[ωB97X-D3(BJ)] gaseous Ru(dmbd)⁺, doublet, cation of: (2,3-dimethylbutadiene)ruthenium: shortest central atom–ligand distance d(Ru–C) = 2.070 Å, maximum centre-to-ligand Ru–C distance = 2.105 Å
[CCSD(T)//PBE0-D3(BJ)] gas-phase reaction [Sc(SiH3)3]2 → 2 Sc(SiH3)3 (remark: not checked against measurements): dissociation enthalpy ΔH at 298 K = 371.4 kJ mol⁻¹